Simulation summary

Crystal  Space group  System  Method  Remark  Result
Ba₂H₃I(112̄0) surface  P3̄m1  thickness t = 6.7 Å  DFT-PBEsol  -  surface energy σ 0.4 J m⁻²
MgSc3O  Pm-3m  neutral Sc vacancy, 40-atom cell  DFT-r2SCAN  -  electronic DOS in a window of about ±0.4 eV centered on the Fermi energy 0.651 states/eV per atom
Cs₂Tl₃Br₅  C2/m  Pb_Tl (6-fold site), 1 in every 9 substituted  PET-OMat-S (machine-learned potential)  doubtful: it relaxed to a cell whose proportions differ from the given one's by over 8%  ΔE_sub 0.9 eV
Nb2Pt2Ag3Pd5  Cm  -  DFT-r2SCAN  -  electronic DOS in a window of about ±0.4 eV centered on the Fermi energy 0.456 states/eV per atom; G_H 70.32 GPa; Hill-averaged Young's modulus 186.6 GPa; mixing energy relative to NbPtPd₄ and NbPtAg₄ in the Cmmm structure -44.61 meV per atom; ν_H 0.327; longitudinal wave speed c_L in a polycrystal 4.669 km s⁻¹